Simulation summary

DFT-HSE06 run on Ti4FeZn (space group P4/mmm) (remark: doubtful: it includes the strain energy of another functional's geometry) finished: formation energy = -0.06 eV atom⁻¹
DFT-HSE06 run on Zn₈Mg₂Se₈TeS (space group #5) finished: formation energy = -0.95 eV atom⁻¹
DFT (LDA) run on BiCuSr (space group #187) (remark: doubtful: it includes the strain energy of another functional's geometry) finished: formation energy = -0.51 eV atom⁻¹
PET-MAD-S 1.6 (machine-learned potential) run on Na₂CN₂ (sodium carbodiimide) (space group #12) finished: formation energy = -0.62 eV atom⁻¹
DFT (LDA) run on AlSrSi₂ (space group #164) finished: formation energy = -0.36 eV atom⁻¹
PET-OMat-S (machine-learned potential) run on Ti2In3 (space group P4/m) finished: formation energy = -0.12 eV atom⁻¹
optB86b-vdW run on YS₂ (yttrium disulfide) (space group #14) (remark: doubtful: it includes the strain energy of another functional's geometry) finished: formation energy = -1.99 eV atom⁻¹
DFT-HSE06 run on Ga₂STe₂ (space group #44) finished: formation energy = -0.53 eV atom⁻¹
GAM run on Sn₂ZnHgSb₄ (space group #82) finished: formation energy = 0.03 eV atom⁻¹
DFT-PBEsol run on Zn₄AsP₇ (space group #1) finished: formation energy = -0.21 eV atom⁻¹
r2SCAN+D3(BJ) run on WNb₂TaO₈ (space group #44) finished: formation energy = -2.36 eV atom⁻¹
optB86b-vdW run on AgAuZr₄ (space group #123) (remark: doubtful: it includes the strain energy of another functional's geometry) finished: formation energy = -0.28 eV atom⁻¹
DFT (LDA) run on TaHf₂SSe₅ (space group #8), two-dimensional crystal, 1 layer (remark: doubtful: it includes the strain energy of another functional's geometry) finished: formation energy = -1.13 eV atom⁻¹
r2SCAN+rVV10 run on scheelite-type barium molybdate(VI) (space group #88) finished: formation energy = -2.79 eV atom⁻¹ [experiment: formation enthalpy -1548 kJ/mol]
optB88-vdW run on Sc4Ir2Rh (space group R-3m) (remark: doubtful: it includes the strain energy of another functional's geometry) finished: formation energy = -1.02 eV atom⁻¹
BEEF-vdW run on AgPt₄ (space group #166) (remark: doubtful: it includes the strain energy of another functional's geometry) finished: formation energy = 0.02 eV atom⁻¹
SCAN+rVV10 run on BiMg₂Rb₂As (space group #74) (remark: doubtful: it includes the strain energy of another functional's geometry) finished: formation energy = -0.66 eV atom⁻¹
MACE-MPA-0 (machine-learned potential) run on Ti12C3ON2 (space group Cmm2) finished: formation energy = -1.12 eV atom⁻¹
DFT-PBEsol run on Zn₂AgMg₅ (space group #140) finished: formation energy = -0.09 eV atom⁻¹
DFT-HSE06 run on Ga₆Y (space group #125) (remark: doubtful: it includes the strain energy of another functional's geometry) finished: formation energy = -0.37 eV atom⁻¹
DFT-PBEsol run on Ga₂Au₈Sc (space group #12) finished: formation energy = -0.32 eV atom⁻¹
PET-MAD-S 1.6 (machine-learned potential) run on Hg₂BeCdTe₄ (space group #121) finished: formation energy = -0.36 eV atom⁻¹
BEEF-vdW run on NbZr₃Te₈ (space group #166) finished: formation energy = -0.73 eV atom⁻¹
rev-vdW-DF2 run on TiHfS₂Se₂ (space group #6) finished: formation energy = -1.41 eV atom⁻¹